Simulation summary

rhombohedral Zn3Mg4O7 (R-3m, No. 166), R-3m order with 14% unlike pairs; PBEsol; calculated density: 5.051 g cm⁻³; nearest-neighbor distance averaged over all atoms: 2.114 angstrom; lattice constant a: 2.997 angstrom; unit cell dimension c: 51.38 angstrom
Li3SI (R3); PET-MAD-S 1.6 (machine-learned potential); G_VRH: 13.91 GPa; Hill Young's modulus EH: 35.18 GPa; elastic constant C11: 43.73 GPa; elastic constant C12: 13.64 GPa; elastic constant C13: 16.26 GPa; elastic constant C33: 45.04 GPa
monoclinic TiCrCN (Cm, No. 8); PET-OMat-S (machine-learned potential); E_f: -0.75 eV per atom
paraelectric NbLiO3; r2SCAN; E_f: -2.83 eV per atom [measured: NbLiO3 (R3c): formation enthalpy = -2.774 eV/atom]
monoclinic TiHfSe4 (P21/m, No. 11), P21/m order with 50% unlike pairs; GW (G0W0@PBE); theoretical energy gap: 0.88 eV
trigonal VTeSe (P3m1, No. 156); PBE+D3(BJ); V/N: 21.2 A^3/atom
orthorhombic Ni2AuAgF6 (Cmcm, No. 63); r2SCAN; largest local magnetic moment (spin contribution): 1.740 μ_B
rock-salt PbTe, -1% biaxial strain in the (001) plane; WC; E_strain: 2.871 meV/atom; mean in-plane normal stress in the tension-positive convention: -1.418 GPa